Au2AgPd7Sn2 (Cm) by r2SCAN (remark: doubtful: it includes the strain energy of another functional's geometry) → mixing energy relative to AuAg4Sn and AuPd4Sn in the Amm2 structure -17.16 meV per atom
Au2Ag7PdSn2 (Cm, no. 8) by HSE06 (remark: doubtful) → mixing energy relative to AuAg4Sn and AuPd4Sn in the Amm2 structure -21.74 meV per atom